{"formula": "amorphous SiO2 surface model (OH coverage = 4.1 nm⁻²)", "case": "band of the antisymmetric Si-C stretch of CH3 bonded to Si (mixed with the skeletal bend at Si bonded to two C and two O; rock of CH3 bonded to Si; one mode per cell) at the reacting site after the step O-H* + O-SiMe2(NMe2)* → (O)2SiMe2* + HNMe2 (earlier: SiMe2(NMe2)2 binds at O-H and loses NMe2 as HNMe2), 1.5 nm² cell", "xc": "r2SCAN+rVV10", "remark": "one small patch, and a learned potential made the glass; the product may have lower forms", "mean length of the stretching bonds [Å]": 1.843, "Cartesian force constant between the bond's two atoms (along the bond) [eV/Å²]": 16.4, "share of the named motion in the band [%]": 43}